r2SCAN+rVV10//rev-vdW-DF2 predicts that Ru(CO)4 adsorbed on Ru(0001) with a precoverage of 7.9 NH nm⁻² (periodic surface cell of 1.02 square nanometres) (remark: the same calculation in rev-vdW-DF2 missed its lab check on clean surfaces; a ligand is bound by another atom than usual; the layer rearranges into a higher form than its reference, and a lower one may exist) has an E_ads (negative if bound) of -4.32 eV.